{"formula": "Ni16Sn15PO48", "sg": "R3", "xc": "r2SCAN+U", "shear modulus [GPa]": 79, "Young's modulus [GPa]": 206}